Formula & Space group & System & Functional & Remark & Result \\
\hline
wurtzite aluminum nitride & P6_3mc & sodium replacing aluminum, spin magnetic moments of 1 and 0 μB in charge states -1 and -2, respectively & DD-r2SCAN & such values missed their lab check & vertical transition energy for radiative electron capture, initial charge state -1 3.39 eV; Franck-Condon photoionization energy for electron release from charge -2 5.05 eV; vertical emission energy for radiative hole capture at charge state -2 1.60 eV; vertical absorption energy for exciting a valence band electron to the defect at charge -1 3.26 eV \\
3C-silicon carbide & F-43m & oxygen replacing carbon, spin magnetic moments of 0 and 1 μB in charge states +2 and +1, respectively & HISS & such values missed their lab check & vertical transition energy for radiative electron capture, initial charge state +2 0.22 eV; Franck-Condon photoionization energy for electron release from charge +1 0.46 eV; vertical emission energy for radiative hole capture at charge state +1 2.29 eV; vertical absorption energy for exciting a valence band electron to the defect at charge +2 2.53 eV \\
IGZO (InGaZnO4) & P2/m & lithium replacing zinc paired with tin replacing indium, ordered cation arrangement, at the In site with 6 O nearest neighbours, mean distance 2.19 Å, net magnetization 1 μB in charge state +1 and 0 μB in charge state 0, metastable structure in charge state +1 & HSE06 & the pair isn't bound at some charges; such energies were too low in their lab check & vertical transition energy for radiative electron capture, initial charge state +1 1.63 eV; vertical absorption energy for exciting a valence band electron to the defect at charge +1 1.39 eV \\
rutile TiO2 & P42/mnm & Cr on Ti's site, net spin 1 μB at charge +1 and 2 μB at charge 0 & r2SCAN & depends on the cell's size; such energies were too low in their lab check & vertical transition energy for radiative electron capture, initial charge state +1 0.81 eV \\
magnesium oxide (MgO) & Fm-3m & hafnium replacing magnesium, spin magnetic moments of 0 and 1 μB in charge states +2 and +1, respectively & HISS & such values missed their lab check & vertical transition energy for radiative electron capture, initial charge state +2 0.25 eV; Franck-Condon photoionization energy for electron release from charge +1 2.98 eV; vertical emission energy for radiative hole capture at charge state +1 4.83 eV; vertical absorption energy for exciting a valence band electron to the defect at charge +2 7.56 eV \\
m-hafnium oxide & - & aluminum replacing hafnium paired with aluminum replacing hafnium, spin magnetic moments of 1 and 0 μB in charge states +1 and 0, respectively & DD-r2SCAN & the same atoms are lower as another defect; such values missed their lab check & vertical transition energy for radiative electron capture, initial charge state +1 3.71 eV \\
α-alumina & R-3c & lanthanum replacing aluminum paired with a vacant oxygen site, spin magnetic moments of 0 and 1 μB in charge states +2 and +1, respectively, metastable in charge state +2 & HSE06 & such energies were too low in their lab check & vertical transition energy for radiative electron capture, initial charge state +2 2.79 eV; Franck-Condon photoionization energy for electron release from charge +1 5.68 eV; vertical emission energy for radiative hole capture at charge state +1 2.43 eV; vertical absorption energy for exciting a valence band electron to the defect at charge +2 5.32 eV \\
diamond cubic silicon & - & substitutional bismuth impurity paired with a substitutional platinum impurity, spin magnetic moments of 0 and 1 μB in charge states +1 and 0, respectively & HSE06 & the spin is unsure; such energies were too low in their lab check & vertical transition energy for radiative electron capture, initial charge state +1 0.43 eV; Franck-Condon photoionization energy for electron release from charge 0 0.84 eV; vertical emission energy for radiative hole capture at charge state 0 0.30 eV; vertical absorption energy for exciting a valence band electron to the defect at charge +1 0.71 eV \\
monoclinic ZrO2 & P21/c & interstitial C, net spin 1 μB at charge +3 and 0 μB at charge +2, in a metastable form at charge +2 & HSE06 & one charge is never the lowest (negative U); such energies were too low in their lab check & vertical transition energy for radiative electron capture, initial charge state +3 0.99 eV; Franck-Condon photoionization energy for electron release from charge +2 4.53 eV \\
beta-Ga2O3 & C2/m & Ca on Ga's site next to a vacancy of Ga, on the Ga site with 4 O neighbours at a mean 1.84 Å and the Ga site with 6 O neighbours at a mean 2.00 Å, net spin 2 μB at charge 0 and 1 μB at charge -1 & HISS & the same atoms are lower as another defect; the host also self-traps holes; such values missed their lab check & vertical emission energy for radiative hole capture at charge state -1 0.99 eV; vertical absorption energy for exciting a valence band electron to the defect at charge 0 3.81 eV \\
ordered Hf0.5Zr0.5O2 & Pc & nitrogen interstitial, spin magnetic moments of 1 and 0 μB in charge states 0 and -1, respectively & HISS & such values missed their lab check & vertical transition energy for radiative electron capture, initial charge state 0 1.39 eV; Franck-Condon photoionization energy for electron release from charge -1 5.14 eV \\